Simulation summary

- CH2NH on the (111) surface of molybdenum: rev-vdW-DF2 (remark: this method missed its lab check on binding energies) harmonic free energy of adsorption at 10 Pa (200 °C) -1.09 eV, harmonic free energy of adsorption at 10 Pa (300 °C) -0.83 eV, harmonic free energy of adsorption at 10 Pa (400 °C) -0.57 eV
- CH3CH(CH3)NC(CH3)NC(CH3)CH3 on the (111) surface of copper: optB88-vdW//rev-vdW-DF2 (remark: the same calculation in rev-vdW-DF2 missed its lab check on binding energies) harmonic free energy of adsorption at 10 Pa (200 °C) 0.44 eV, harmonic free energy of adsorption at 10 Pa (300 °C) 0.76 eV, harmonic free energy of adsorption at 10 Pa (400 °C) 1.08 eV
- Al(CH3)F2 on the (111) surface of rhodium: r2SCAN+rVV10//rev-vdW-DF2 (remark: the same calculation in rev-vdW-DF2 missed its lab check on binding energies; some starts fell apart, so it may be short-lived; the slab's lower magnetic state isn't used) harmonic free energy of adsorption at 10 Pa (200 °C) -0.35 eV, harmonic free energy of adsorption at 10 Pa (300 °C) -0.10 eV, harmonic free energy of adsorption at 10 Pa (400 °C) 0.15 eV
- SiHCl3 adsorbed on Si-terminated tetragonal WSi2(112): optB88-vdW//rev-vdW-DF2 (remark: the same calculation in rev-vdW-DF2 missed its lab check on binding energies) harmonic free energy of adsorption at 10 Pa (200 °C) 0.69 eV, harmonic free energy of adsorption at 10 Pa (300 °C) 0.92 eV, harmonic free energy of adsorption at 10 Pa (400 °C) 1.15 eV
- Al(CH3)ClF on Al/Rh-terminated RhAl(110): rev-vdW-DF2 (remark: this method missed its lab check on binding energies; some starts fell apart, so it may be short-lived) harmonic free energy of adsorption at 10 Pa (200 °C) -0.54 eV, harmonic free energy of adsorption at 10 Pa (300 °C) -0.26 eV, harmonic free energy of adsorption at 10 Pa (400 °C) 0.00 eV
- HMe-amd adsorbed on Al/Ni-terminated NiAl(110), HMe-amd: N,N'-dimethylacetamidine: r2SCAN+rVV10//rev-vdW-DF2 (remark: the same calculation in rev-vdW-DF2 missed its lab check on binding energies) harmonic free energy of adsorption at 10 Pa (200 °C) 0.00 eV, harmonic free energy of adsorption at 10 Pa (300 °C) 0.32 eV, harmonic free energy of adsorption at 10 Pa (400 °C) 0.64 eV
- CH3CH2CH3 on the (111) surface of iridium: r2SCAN+rVV10//rev-vdW-DF2 (remark: the same calculation in rev-vdW-DF2 missed its lab check on binding energies) harmonic free energy of adsorption at 10 Pa (200 °C) 0.53 eV, harmonic free energy of adsorption at 10 Pa (300 °C) 0.75 eV, harmonic free energy of adsorption at 10 Pa (400 °C) 0.96 eV
- NO adsorbed on Si-terminated Mo3Si(110): RPBE//rev-vdW-DF2 (remark: the same calculation in rev-vdW-DF2 missed its lab check on binding energies) harmonic free energy of adsorption at 10 Pa (200 °C) -0.66 eV, harmonic free energy of adsorption at 10 Pa (300 °C) -0.42 eV, harmonic free energy of adsorption at 10 Pa (400 °C) -0.19 eV
- I adatom on Si-terminated CoSi2(111): RPBE//rev-vdW-DF2 (remark: the same calculation in rev-vdW-DF2 missed its lab check on binding energies) harmonic free energy of adsorption at 10 Pa (200 °C) -0.99 eV, harmonic free energy of adsorption at 10 Pa (300 °C) -0.78 eV, harmonic free energy of adsorption at 10 Pa (400 °C) -0.58 eV
- Si2Cl6/HfSi(210) adsorption system (Si-terminated surface, crystal axes chosen so that b < c < a): rev-vdW-DF2 (remark: this method missed its lab check on binding energies; a pose with a barely broken bond is lower; some starts fell apart, so it may be short-lived) harmonic free energy of adsorption at 10 Pa (200 °C) -0.24 eV, harmonic free energy of adsorption at 10 Pa (300 °C) 0.03 eV, harmonic free energy of adsorption at 10 Pa (400 °C) 0.30 eV
- CH4 on Co/Si-terminated CoSi(100): optB88-vdW//rev-vdW-DF2 (remark: the same calculation in rev-vdW-DF2 missed its lab check on binding energies) harmonic free energy of adsorption at 10 Pa (200 °C) 0.66 eV, harmonic free energy of adsorption at 10 Pa (300 °C) 0.84 eV, harmonic free energy of adsorption at 10 Pa (400 °C) 1.01 eV
- SiH3F* on tetragonal MoSi2(110) (Mo/Si termination): RPBE//rev-vdW-DF2 (remark: the same calculation in rev-vdW-DF2 missed its lab check on binding energies) harmonic free energy of adsorption at 10 Pa (200 °C) 0.47 eV, harmonic free energy of adsorption at 10 Pa (300 °C) 0.72 eV, harmonic free energy of adsorption at 10 Pa (400 °C) 0.96 eV
- AlH2(Me-amd) adsorbed on the Al/Ir-terminated (110) surface of IrAl, Me-amd: N,N'-dimethylacetamidinate: r2SCAN+rVV10//rev-vdW-DF2 (remark: the same calculation in rev-vdW-DF2 missed its lab check on binding energies; a bond is so stretched that an adsorbate may be little more than its pieces) harmonic free energy of adsorption at 10 Pa (200 °C) -3.16 eV, harmonic free energy of adsorption at 10 Pa (300 °C) -2.89 eV, harmonic free energy of adsorption at 10 Pa (400 °C) -2.62 eV
- Al(CH3CH(CH2)CH3)F2 adsorbed on Al/Co-terminated CoAl(110): r2SCAN+rVV10//rev-vdW-DF2 (remark: the same calculation in rev-vdW-DF2 missed its lab check on binding energies; the slab's lower magnetic state isn't used) harmonic free energy of adsorption at 10 Pa (200 °C) -0.67 eV, harmonic free energy of adsorption at 10 Pa (300 °C) -0.38 eV, harmonic free energy of adsorption at 10 Pa (400 °C) -0.09 eV
- AlH2(N(CH3)2) adsorbate on the Al-terminated (100) surface of RuAl: rev-vdW-DF2 (remark: this method missed its lab check on binding energies) harmonic free energy of adsorption at 10 Pa (200 °C) -1.28 eV, harmonic free energy of adsorption at 10 Pa (300 °C) -0.99 eV, harmonic free energy of adsorption at 10 Pa (400 °C) -0.71 eV
- Al(CH3)ClF adsorbate on Al3Ti(110), Al-terminated: RPBE//rev-vdW-DF2 (remark: the same calculation in rev-vdW-DF2 missed its lab check on binding energies) harmonic free energy of adsorption at 10 Pa (200 °C) 0.27 eV, harmonic free energy of adsorption at 10 Pa (300 °C) 0.53 eV, harmonic free energy of adsorption at 10 Pa (400 °C) 0.80 eV